{"compound": "m-HfO2", "system": "hafnium-site titanium (TiHf), total magnetic moment 1 μB for q = -1 and 2 μB for q = -2", "method": "HSE06 hybrid DFT", "remark": "the host also self-traps holes; such values missed their lab check", "emission width at 0 K (hole capture at charge -2) [eV]": 0.56}